{"compound": "m-hafnia", "system": "Cu interstitial defect next to a Sc dopant on a Hf site, net spin moment: 0 μB for charge +2, 1 μB for charge +1", "method": "HISS", "remark": "such values missed their lab check", "vertical emission energy if radiative (electron capture at charge +2) [eV]": 4.16, "vertical photoionization energy (electron release from charge +1) [eV]": 6.55}
{"compound": "w-aluminum nitride", "system": "N vacancy next to a Ge dopant on an Al site, net spin moment: 0 μB for charge -2, 1 μB for charge -3", "method": "HISS", "remark": "such values missed their lab check", "vertical emission energy if radiative (electron capture at charge -2) [eV]": 0.25, "vertical photoionization energy (electron release from charge -3) [eV]": 2.28, "vertical emission energy if radiative (hole capture at charge -3) [eV]": 4.34, "vertical photoionization energy (hole release from charge -2) [eV]": 6.36}